DFT results

Zr5C4Cl2 (P-3m1) / DFT (r2SCAN) / V/N: 15.7 A^3/atom